| crystal | space group | method | volume [Å³/atom] |
|---|---|---|---|
| BaSrZrTiO6 | Pmmm, #47 | rigid-ion Morse (force field) | 13.5 |